Crystal & Symmetry & Case & Theory & Remark & Result \\
\hline
rhombohedral Mo$_{2}$O$_{3}$ & R-3c & - & PBEsol & - & formation energy from the elements -1.85 eV/atom \\
tetragonal CuTiSb & I4/mmm & (001) surface, d$_{slab}$ = 20.1 Å & PBEsol & - & computed energy band gap 0.00 eV \\
PbCd3S4 & Cm & - & HISS+SOC & - & computed direct band gap 2.910 eV \\
orthorhombic SnAl$_{2}$Zn$_{3}$Zr$_{2}$ & F222 & - & SevenNet-l3i5 (machine-learned potential) & - & formation energy from the elements -0.41 eV/atom \\
beta-AlPt & - & (110) surface, d$_{slab}$ = 10.8 Å & r2SCAN & - & work function 4.85 eV \\
PtPdSe4 & C2/m & - & optB86b-vdW & - & electronic density of states near the Fermi level (within about 0.2 eV) 0.351 states/eV per atom \\
cubic PbRhZrLi & F-43m & - & PBEsol+DMFT & - & maximum PM-phase persistent d-shell moment 0.000 μB; max. d-shell μ$_{inst}$ 1.186 μB \\
hexagonal Ca$_{9}$TeSe$_{2}$C$_{9}$ & P-62m & - & MACE-MPA-0 (machine-learned potential) & - & volume 19.5 Å³/atom \\
orthorhombic MoNbTa$_{2}$Te$_{8}$ & Imm2 & - & LDA & - & electronic density of states near the Fermi level (within about 0.4 eV) 0.666 states/eV per atom \\
tetragonal Mo$_{10}$Si$_{5}$P & I422 & point defect Sb$_\text{Si}$ (next to 8 Mo and 2 P), 1 of 15 replaced & PBEsol & - & energy of substitution 3.47 eV \\
monoclinic Ga$_{5}$InN$_{5}$As & Cm & point defect V$_\text{N}^{0}$ (site 1 of 5), 36 atoms per supercell & r2SCAN & - & electronic density of states near the Fermi level (within about 0.4 eV) 0.103 states/eV per atom \\
hexagonal Rh$_{3}$Ru$_{4}$ & P6$_{3}$/m & (0001) surface, d$_{slab}$ = 6.4 Å & r2SCAN & - & mean nearest-neighbour distance 2.588 Å; distance between the top and bottom atomic planes of the slab 4.289 Å; shortest nearest-neighbor distance 2.572 Å \\
anorpiment (As$_{2}$S$_{3}$) & - & point defect Sb$_\text{S}$ (site 5 of 6), 1 of 24 replaced & v2-sregTM & - & total spin magnetic moment of the cell 1.012 μB; maximum site-projected spin moment 0.325 μB \\
tetragonal CuAg$_{3}$ & P4/nmm & point defect Au$_\text{Cu}$, 25% Au doping & WC & - & electronic density of states near the Fermi level (within about 0.4 eV) 0.273 states/eV per atom \\
15R-SiC & R3m & point defect S$_\text{C}$ (site 2 of 5), 1 of 35 replaced & r2SCAN & - & a-axis lattice constant 3.094 Å; unit-cell edge length c 37.94 Å; doped-site bond distance d$_{avg}$, averaged over the 4 nearest neighbours 2.207 Å; relative change in volume per atom 1.476 % \\
tetragonal Al$_{5}$IrHf & P4/mmm & point defect Ta$_\text{Hf}$, 1 of 4 replaced & r2SCAN & - & energy of substitution 1.20 eV \\
hexagonal PtSc$_{6}$Se$_{2}$ & P-62m & point defect Se$_\text{i}^{0}$, 27-atom simulation cell, with respect to the elemental phases & PBEsol & - & formation enthalpy 0.17 eV \\
trigonal ZnPt$_{6}$La$_{2}$ & P-3m1 & (0001) surface, d$_{slab}$ = 18.2 Å & vdW-DF-cx & - & electronic density of states near the Fermi level (within about 0.2 eV) 0.298 states/eV per atom \\
monoclinic WYO$_{4}$ & C2/c & point defect V$_\text{O}^{0}$ (3-fold site), 24 atoms per supercell & PBEsol & doubtful: the average over energy may be far from the value at the Fermi level itself, and can even change the other way & electronic density of states near the Fermi level (within about 0.4 eV) 0.302 states/eV per atom \\
Hg5SeTe4 & Cm & (010) surface, 4.6 Å film & HSE06 & - & IP 5.50 eV \\
AlTa$_{2}$C MAX phase & P6$_{3}$/mmc & - & HSE06 & - & electronic density of states near the Fermi level (within about 0.4 eV) 0.267 states/eV per atom \\
monoclinic W$_{2}$Re$_{3}$Ta$_{2}$ & Cm & - & HSE06 & - & computed energy band gap 0.00 eV \\
Ge3Si & Pmc21 & (010) surface, 13.7 Å film, hydrogen-capped & HSE12 & - & IP 4.72 eV \\
Ca3Al2Si2 & Immm & (010) surface, 4.5 Å film & HSE06 & - & electronic density of states near the Fermi level (within about 0.2 eV) 0.626 states/eV per atom \\